Computed values

gaseous Mo(PF3)2⁺ (sextet, cation of: bis(trifluorophosphine)molybdenum) was studied in ωB97X-D3(BJ) (remark: a ground state's spin is unsure), where its molybdenum–phosphorus distance (centre to ligand) equals 2.582 Å and its angle P-Mo-P equals 179 degrees.
gaseous Mo(PMe3)2⁺ (sextet, cation of: bis(trimethylphosphine)molybdenum) was studied in ωB97X-D3(BJ), where its molybdenum–phosphorus distance (centre to ligand) equals 2.568 Å and its angle P-Mo-P equals 180 degrees.